Mo2Re2S3Te5 in P3m1, #156, P = 0.5 GPa by HSE03 => theoretical band gap 0.0 eV
TaNbPd in P4/nmm, #129 by DFT (r2SCAN) => energy of formation -0.3 eV/atom
ZrCoNiZn in F222 by PET-OMat-S (machine-learned potential) (remark: doubtful: it relaxed to a cell whose proportions differ from the given one's by over 8%) => volume 14 Å³/atom
HfSn2SSe5 in P3m1, +1.5% uniaxial strain along [1-100] by r²SCAN+D3(BJ) (remark: doubtful: two programs disagree under rev-vdW-DF2) => hole mass (harmonic mean over directions) 0.623 m_e
AuInF5 in P4/n, #85 by rVV10 (remark: doubtful: differences from other cells or methods may come from unequal k-meshes, smearings or other settings) => density of states within about 0.4 eV of the Fermi level 0.314 states/eV per atom
Y4STe5 in C2/m, #12 by MACE-MPA-0 (machine-learned potential) => energy of formation -1.5 eV/atom
chalcopyrite CuGaTe2 in I-42d, -0.5% uniaxial strain along [110] by hybrid DFT (HSE06) => volume 28 Å³/atom
KTlZn2P2 in P-3m1, #164, fixed RbTlZn2P2 cell by hybrid DFT (HSE06) => theoretical band gap 1.1 eV
HfH2Se2 in C2/m, #12 by TASK (remark: doubtful) => hole mass (harmonic mean over directions) 0.336 m_e
Zr4N in Cmce, #64 by MACE-MPA-0 (machine-learned potential) => energy of formation -0.7 eV/atom
Fe3Cu in Pm-3m, #221 by DFT (PBEsol) => density of states within about 0.2 eV of the Fermi level 1.006 states/eV per atom, mean Fermi velocity 2.881 10⁵ m/s, spin polarisation near the Fermi level 14.31 %, largest spin moment on one atom 1.988 μB
BiVCl6 in R-3, -1% uniaxial strain along [0001] by DFT (r2SCAN) => net moment 0.2 μB/atom